First-principles data

| crystal | space group | theory | result |
|---|---|---|---|
| C8H8ClNO | No. 9 | r2SCAN+rVV10 | mean net atomic charge of C from Bader analysis 0.23 e; mean net atomic charge of H from Bader analysis 0.13 e; mean net atomic charge of O from Bader analysis -1.25 e; mean net atomic charge of N from Bader analysis -1.37 e; mean net atomic charge of Cl from Bader analysis -0.29 e |
| NaNi4(CO3)3(OH)3·3H2O | No. 173 | r2SCAN+U+rVV10 shifted to the HSE06 gap | photon energy at which the direct absorption coefficient reaches 1 μm⁻¹ 5.40 eV; computed absorption threshold measured from the band-gap energy 0.00 eV; photon energy at which the direct absorption coefficient reaches 10 μm⁻¹ 5.76 eV; α at 589 nm (direct transitions only) 0.00 per μm; ideal solar cell efficiency for a 0.5 μm thick absorber with direct absorption only 0.0 % |
| Co2GaGe | No. 123 | r2SCAN | magnetization 0.36 T; spin polarization ratio at the Fermi level 26 % |
| PbSe8Tl3U3 | No. 166 | r2SCAN+rVV10 | U local moment 2.24 μ_B |
| LaO11Ta3Zr | No. 5 | r2SCAN | stiffness coefficient c11 206 GPa; stiffness coefficient c12 156 GPa; stiffness coefficient c13 116 GPa; stiffness coefficient c22 229 GPa; stiffness coefficient c23 114 GPa; stiffness coefficient c33 376 GPa |
| FeRh2Zr3 | No. 123 | r2SCAN | g(E_F) 0.71 per eV per atom |
| MnSbSe2Cl | C2/m | HSE06 | computed E_g 2.03 eV |
| strontium gallium sulfide | No. 66 | r2SCAN | stiffness coefficient c44 18.0 GPa; stiffness coefficient c55 21.1 GPa; stiffness coefficient c66 25.9 GPa |